{"formula": "Sn2Ti2ZrSe10", "sg": "C2/m, no. 12", "case": "sheet, thickness of 2 layers", "xc": "HSE06+D3(BJ)", "computed band gap E_g [eV]": 0.79}